DFT results

formula, space group, case, functional, result
tetragonal Ga2ScZn, P4/mmm, -, r2SCAN meta-GGA, shear modulus 66 GPa; Young's modulus 160 GPa
hexagonal Bi2O9Si3, P6_3/m, -, r2SCAN's harmonic phonons, zero-point renormalization of the band gap at fixed lattice parameters (r2SCAN phonons) -483 meV; vibrational correction to E_g at 300 K and fixed lattice constants from r2SCAN lattice dynamics -633 meV
monoclinic CaO7S2, P2_1/c, (001) slab, r2SCAN meta-GGA, γ_surf 0.3 J m⁻²
orthorhombic InTe3Y4, Cmmm, -, r2SCAN meta-GGA, E_f -1.3 eV atom⁻¹